Calculated properties

With r2SCAN+rVV10, we obtain for tetragonal NbP (001)/cubic GaN (110) (remark: this method failed a lab check: work of separation) a work of separation of 1.96 J/m².

With r2SCAN with HSE06 band edges, we obtain for the Cr_Sn defect in LN-type ZnSnO3 (Δμ at the growth limit of lowest defect ΔH_f) a formation energy with Fermi level in mid gap of 1.20 eV.

With r²SCAN, we obtain for Mg4IrPt3 (space group P4/mmm, tetragonal) a quadrupole coupling size (Ir) of 26.9 MHz and a highest NQR line (Ir) of 13.4 MHz.

With r2SCAN+SOC, we obtain for Ce2Co15Al2 (space group R-3m, rhombohedral) an orbital moments (spins along c, Al) of -0.002 μB and an orbital moments (spins along a, Al) of -0.003 μB.